First-principles data

compound  symmetry  system  method  remark  result  expt.
tetragonal Li<sub>2</sub>InGaS<sub>4</sub>  I-42m, no. 121  -  r²SCAN  -  density 3.213 g/cc; ⟨d<sub>NN</sub>⟩ 2.343 Å; a 5.431 Å; c 11.45 Å; mean distance between the lithium site and the 4 closest atoms 2.409 Å  -
tetragonal TaVCo  P4/nbm, no. 125  -  r²SCAN  -  density 11.55 g/cc; ⟨d<sub>NN</sub>⟩ 2.451 Å; a 5.895 Å; c 9.623 Å; mean distance between the vanadium site and the 15 closest atoms 2.841 Å  -
cubic plutonium monosilicide (PuSi)  F-43m, no. 216  -  GGA-PBEsol  not the ground state  density 7.131 g/cc; ⟨d<sub>NN</sub>⟩ 2.740 Å; a 6.329 Å; shortest interatomic distance involving Pu 2.740 Å  PuSi (orthorhombic, B27 (FeB type), Pnma): density = 10.15 g/cm³ (calculated from lattice constants, X-ray)
trigonal W<sub>3</sub>S<sub>2</sub>Se<sub>4</sub>  P3m1, no. 156  -  r2SCAN+D3(BJ)  -  density 8.502 g/cc; ⟨d<sub>NN</sub>⟩ 2.489 Å; a 3.253 Å; c 19.85 Å; mean distance between the tungsten site and the 6 closest atoms 2.489 Å  -
orthorhombic lutetium fluoride (LuF<sub>3</sub>)  Pmmn, no. 59  -  GGA-PBEsol  -  density 8.598 g/cc; ⟨d<sub>NN</sub>⟩ 2.276 Å; a 3.602 Å; unit-cell edge length b 4.803 Å; c 5.178 Å; mean distance between the lutetium site and the 10 closest atoms 2.365 Å  LuF3 (Pnma): density = 8.44 g/cm³
monoclinic C<sub>3</sub>H<sub>5</sub>ClN<sub>2</sub>S  P2<sub>1</sub>/c, no. 14  -  HSE06+D3  -  density 1.528 g/cc; ⟨d<sub>NN</sub>⟩ 1.226 Å; a 4.274 Å; unit-cell edge length b 11.40 Å; c 12.34 Å; ∠(a, c) of the conventional cell 99.18 deg  -
Hf3TiP4  P-6m2  P-6m2 order with 0% unlike pairs  r²SCAN  -  density 8.486 g/cc; ⟨d<sub>NN</sub>⟩ 2.552 Å; a 3.624 Å; c 24.33 Å  -
MnCoZn4  Immm  -  r²SCAN  -  density 7.837 g/cc; ⟨d<sub>NN</sub>⟩ 2.477 Å; a 4.209 Å; unit-cell edge length b 5.245 Å; c 7.206 Å; mean distance between the cobalt site and the 14 closest atoms 2.729 Å  -
triclinic H<sub>3</sub>Se<sub>2</sub>  P1, no. 1  -  rev-vdW-DF2  -  density 3.175 g/cc; ⟨d<sub>NN</sub>⟩ 1.502 Å; a 4.208 Å; unit-cell edge length b 5.521 Å; c 7.554 Å; average first-shell bond length around the Se site 1.504 Å  -
tetragonal CdPt<sub>4</sub>PdSb  P4/mmm, no. 123  -  r²SCAN  -  density 15.26 g/cc; ⟨d<sub>NN</sub>⟩ 2.713 Å; a 3.982 Å; c 7.695 Å; mean distance between the cadmium site and the 12 closest atoms 2.851 Å  -
triclinic Zn<sub>5</sub>CdS<sub>2</sub>Se<sub>4</sub>  P1, no. 1  -  r²SCAN  -  density 5.025 g/cc; ⟨d<sub>NN</sub>⟩ 2.392 Å; a 6.911 Å; unit-cell edge length b 6.912 Å; c 6.931 Å; mean distance between the zinc site and the 4 closest atoms 2.423 Å  -
monoclinic Nb<sub>2</sub>CrMn<sub>3</sub>Ir<sub>6</sub>  C2/m, no. 12  -  GGA-PBEsol  doubtful  density 15.70 g/cc; ⟨d<sub>NN</sub>⟩ 2.629 Å; a 9.227 Å; unit-cell edge length b 5.423 Å; c 6.580 Å; ∠(a, c) of the conventional cell 91.43 deg  -
trigonal TaWNb<sub>2</sub>S<sub>8</sub>  P3m1, no. 156  -  r2SCAN+D3(BJ)  -  density 5.844 g/cc; ⟨d<sub>NN</sub>⟩ 2.452 Å; a 3.287 Å; c 24.51 Å; mean distance between the niobium site and the 6 closest atoms 2.461 Å  -
monoclinic Ga<sub>2</sub>AlN<sub>3</sub>  Cm, no. 8  ordered Cm structure with 39% unlike-atom pairs  r²SCAN  -  density 5.206 g/cc; ⟨d<sub>NN</sub>⟩ 1.916 Å; a 11.62 Å; unit-cell edge length b 3.160 Å; c 7.501 Å; ∠(a, c) of the conventional cell 105.1 deg  -
tetragonal CrPt<sub>4</sub>NiP  P4/mmm, no. 123  -  r²SCAN  -  density 15.18 g/cc; ⟨d<sub>NN</sub>⟩ 2.512 Å; a 3.885 Å; c 6.682 Å; mean distance between the nickel site and the 12 closest atoms 2.711 Å  -
Al2Ga2SSe5  P-3m1  -  r2SCAN+D3(BJ)  -  density 4.827 g/cc; ⟨d<sub>NN</sub>⟩ 2.496 Å; a 3.646 Å; mean distance between the aluminum site and the 6 closest atoms 2.554 Å  -
monoclinic C<sub>6</sub>HCl<sub>2</sub>N<sub>3</sub>O<sub>6</sub>  C2, no. 5  -  HSE06+D3  -  density 1.886 g/cc; ⟨d<sub>NN</sub>⟩ 1.302 Å; a 10.12 Å; unit-cell edge length b 8.001 Å; c 6.208 Å; ∠(a, c) of the conventional cell 98.79 deg  -
PtAg  Pm-3m  -  r²SCAN  -  density 15.45 g/cc; ⟨d<sub>NN</sub>⟩ 2.765 Å; a 3.193 Å; mean distance between the silver site and the 8 closest atoms 2.765 Å  -
SrMg2Ta2O8  R3m  -  HSE  -  density 5.722 g/cc; ⟨d<sub>NN</sub>⟩ 1.905 Å; a 5.964 Å; c 17.70 Å; mean distance between the tantalum site and the 4 closest atoms 1.855 Å  -
ScGe3S6H3  R3m  -  r²SCAN  -  density 2.338 g/cc; ⟨d<sub>NN</sub>⟩ 1.811 Å; a 13.74 Å; c 5.968 Å; average first-shell bond length around the S site 1.752 Å  -
hexagonal U<sub>2</sub>Zr  P6/mmm, no. 191  -  GGA-PBEsol  -  density 15.94 g/cc; ⟨d<sub>NN</sub>⟩ 2.834 Å; a 4.868 Å; c 2.881 Å; mean distance between the zirconium site and the 14 closest atoms 3.118 Å  -
rhombohedral In<sub>2</sub>Ni<sub>3</sub>As  R-3m, no. 166  -  r²SCAN  -  density 9.067 g/cc; ⟨d<sub>NN</sub>⟩ 2.495 Å; a 5.268 Å; mean distance between the indium site and the 16 closest atoms 2.974 Å  -
triclinic C<sub>6</sub>H<sub>17</sub>SbN<sub>2</sub>O<sub>5</sub>  P-1, no. 2  -  HSE06+D3  -  density 1.981 g/cc; ⟨d<sub>NN</sub>⟩ 1.133 Å; a 6.993 Å; unit-cell edge length b 9.222 Å; c 9.077 Å; mean distance between the antimony site and the 4 closest atoms 1.880 Å  -
FeIr3Ga4  Im-3m  -  r²SCAN  -  density 14.13 g/cc; ⟨d<sub>NN</sub>⟩ 2.591 Å; a 5.984 Å; mean distance between the iron site and the 8 closest atoms 2.591 Å  -